DFT results

formula; space group; system; functional; remark; result
AgAl5; P3m1; Au substituting for Ag (site 2 of 2), 1 in 8; MACE-MPA-0 (machine-learned potential); -; substitutional energy -0.5 eV
Au2Zn2In intermetallic; I4/mmm, No. 139; Zn_In^0 defect, vs. pure elements, 25 atoms/cell; TM; doubtful: it includes the strain energy of another functional's geometry; formation energy E_f 0.6 eV
rubidium rhodium hydride Rb3RhH6; Fm-3m, No. 225; (110) surface, thickness t = 12.2 Å; HISS; -; CBM depth below vacuum 1.3 eV
RbCl3; P-1; Se substituting for Cl (site 2 of 3), 1 in 18; DFT (PBEsol); doubtful; computed largest spacing between adjacent energy levels near the Fermi level 0.754 eV
CrIrCo2 intermetallic; Cmcm, No. 63; Mn_Co defect, on 1 of 16 sublattice sites; DFT (PBEsol); doubtful; "density of electronic states g(E) within roughly 0.4 eV on either side of the Fermi level 1.073 states/eV per atom; total magnetic moment per cell 0.227 μ_B; largest atomic spin magnetic moment 0.036 μ_B"
Ba4AuAg2 intermetallic; C2/m, No. 12; (110) surface, thickness t = 13.8 Å; PET-OMAD-S (machine-learned potential); -; surface energy γ 0.4 J/m^2
VPt4S3Se7; Cm, No. 8; 2D sheet, 2 ML; r2SCAN meta-GGA; doubtful; valence band maximum below the vacuum level 5.2 eV
Ca3Cu4 intermetallic; R-3, No. 148; Ca_i^0 defect, simulation box of 28 atoms; rev-vdW-DF2; doubtful: the cell, or its vacuum, may be too small for this result; density of electronic states g(E) within roughly 0.4 eV on either side of the Fermi level 0.525 states/eV per atom
Ta3Pd; Cmmm; (100) surface, 10.3 Å film; DFT (PBEsol); -; surface energy γ 2.8 J/m^2
magnesium silver germanide Mg4Ag3Ge; R-3m, No. 166; (11-20) surface, thickness t = 9.3 Å; HSE06 hybrid DFT; -; work function 4.0 eV
Y3PTe2; P-3m1, No. 164; -; DFT (PBEsol); -; mean atomic volume 26 A^3/atom
tantalum silicide TaSi2; P3112, No. 151; Sn_Ta defect, on 1 of 9 sublattice sites; DFT (PBEsol); -; substitutional energy 5.1 eV
Cu8Sb; -; (110) film, about 11 Å thick, with Mn for the outermost Cu; HSE06 hybrid DFT; -; work function 4.3 eV
SrO4Cl2; -; V_Sr^0 defect in a sheet, simulation box of 28 atoms; MS0; -; work function 4.9 eV
PdGeBi; C2/m, No. 12; -; optPBE-vdW; -; density of electronic states g(E) within roughly 0.2 eV on either side of the Fermi level 0.368 states/eV per atom
tantalum sulfide TaS5; P21/m, No. 11; 2D sheet, 2 ML; r2SCAN meta-GGA; -; computed energy band gap 0.0 eV